compound & symmetry & case & method & surface energy γ [J/m2] \\
\hline
Zr5Pb3S & P63/mcm & (11-22) surface, ending in Pb over 2 Zr & r2SCAN & 1.3 \\
BaMg3Ge2 (100) & #12 & terminated by Mg over Ge, Mg and Ba & r2SCAN & 0.8 \\
orthorhombic CrB (001) & - & terminated by CrB over CrB & r2SCAN & 3.6 \\
SrCu2Sb2 & P4/nmm & (112) surface, ending in CuSb over Sr2Cu2Sb2 & r2SCAN & 0.6 \\